DFT results

A neutral palladium-site vacancy (next to 12 Pd) in AgPd$_4$ in R$\bar{3}$m (35 atoms per supercell) was studied in MS0, where its D(E) averaged from about 0.4 eV below to about 0.4 eV above E$_F$ equals 1.247 states/eV per atom.
Within HSE06 hybrid DFT, Ru$_4$VTa$_2$Sc in P4/mmm is found to have a D(E) averaged from about 0.4 eV below to about 0.4 eV above E$_F$ of 0.112 states/eV per atom, a spin polarization near the Fermi level of -21.31 % and a maximum spin magnetic moment on a single atom of 1.811 μ_B.
AlGaBP$_3$ in P3m1 was studied in DFT-LDA, where its calculated largest energy gap near the Fermi level equals 0.507 eV and its calculated energy separation between the highest filled and lowest empty states equals 0.507 eV.
Within r2SCAN meta-GGA, a sulfur substitutional on nitrogen (next to 1 Hf and 5 Ti) in Ti$_5$HfN$_4$ in P$\bar{1}$ (1 in every 12 substituted) is found to have a ΔE$_{sub}$ of 2.45 eV.